Simulation summary

Within DFT-LDA, B2Al2NAsP2 (C2) is found to have a maximum zone-centre phonon frequency ω_max of the modelled cell of 851.0 cm^-1.

Within GGA-PBEsol, the cadmium mercury zinc telluride Cd2Hg2Zn3Te7 (R3m) is found to have a lowest zone-center optical phonon frequency (negative if imaginary) of 15.25 cm^-1.

ordered ScSe0.5Te0.5 (R-3m) was studied in GGA-PBEsol, where its directionally averaged resistivity–mean free path product equals 21.17 10⁻¹⁶ Ω m², its basal-plane resistivity scaling figure of merit (ρ0λ) equals 16.27 10⁻¹⁶ Ω m², its Poisson's ratio (Voigt–Reuss–Hill average) equals 0.296, its longitudinal sound speed in the polycrystalline material equals 4.796 km s⁻¹, its S-wave velocity of the polycrystalline material equals 2.580 km s⁻¹ and its Debye characteristic temperature from elastic data equals 306.1 K.

Within SG4, PdPt2Sn4 intermetallic (Cm) is found to have a formation energy of -0.56 eV/atom.